DFT results

r2SCAN+rVV10 run on AlCl3 on the bare In2O3(111) surface, bixbyite structure, molecular adsorption, coverage 0.56 nm⁻² finished: shortest bond from adsorbate Cl to surface In = 2.71 Å, shortest bond from adsorbate Al to surface O = 1.76 Å, largest change in Al-Cl bond length on adsorption = 0.234 Å